Sn2Ge3Se5 in C2/m, +1% biaxial strain in the (001) plane; PBEsol; lattice constant a: 13.59 Å; lattice constant b: 4.074 Å; lattice constant c: 9.805 Å; density: 5.970 g/cm³; mean distance to the nearest neighbour: 2.793 Å; shortest distance from Sn to its first shell of neighbours: 2.859 Å
tetragonal LiSrV2F11 in I4/m; PBE+U; energy of formation: -3.2 eV/atom
hexagonal Rb3Bi; PBEsol; volume: 48 Å³/atom
rutile TiO2 in P4_2/mnm, biaxial ε∥ = -3%, (100) plane; PBE; energy relative to the unstrained cell: 19.22 meV/atom; mean in-plane stress, positive in tension: -9.664 GPa